DFT results

| compound | symmetry | system | experimental value | functional | remark | calculated E_gap [eV] |
|---|---|---|---|---|---|---|
| pyrite-type RuS2 | - | -1.5% [111] uniaxial strain | unstrained RuS2 (Pa-3): band gap = 1.4 eV | HSE06@PBE | - | 1.52 |
| Co6NbGe6 | P6/mmm, no. 191 | using the NbRh6Ge6 cell parameters | - | r2SCAN | - | 0.00 |
| Mo4S7Se | Pm | -1.5% biaxial strain in the (001) plane | - | LDA | - | 0.74 |
| InTe | - | nanosheet | - | HSE06 | - | 1.92 |
| Y2Mn2O3S3 | P-4m2 | - | - | PW91 | - | 0.00 |
| Al2AsSb | P-4m2, no. 115 | - | - | PBE | - | 0.67 |
| AlGaN2O8 | C2, no. 5 | +0.8% biaxial strain parallel to (001) | - | HSE06@PBE | - | 6.22 |
| Cu2Co | C2/m, no. 12 | using the PtCu2 cell parameters | - | PBE | - | 0.00 |
| SnZrS3Se | P3m1, no. 156 | - | - | HSE06@PBE | - | 1.18 |
| Zr2SrBaO6 | P4/mmm, no. 123 | -0.8% [100] uniaxial strain | - | PBEsol | - | 3.21 |
| SnSe2 | - | nanosheet, using the PtSe2 cell parameters | - | LDA | - | 0.52 |
| 9R-MnBaO3 | - | - | - | PBE | not the ground state | 0.48 |
| FeRu | Cmmm, no. 65 | external pressure of 12 GPa | - | PBE | - | 0.00 |
| β′-AgZn | Pm-3m | - | AgZn (phase not stated): band gap = 0 eV (metallic, no gap) | revTPSS | - | 0.00 |
| SnCs2ICl5 | I4mm, no. 107 | +3% biaxial strain parallel to (100) | - | GLLB-SC | - | 3.43 |
| IrMn3N | Pm-3m, no. 221 | (001) biaxial strain, ε∥ = +1%, ε⊥ = 0 | - | PBE | doubtful | 0.00 |